First-principles data

Y5Re2O12 (C2/m) was studied in r²SCAN, where its size of the spin moment per rhenium atom with spin-orbit interaction included equals 0.22 μB and its total spin magnetic moment with spin-orbit coupling equals 0.96 μB per formula unit.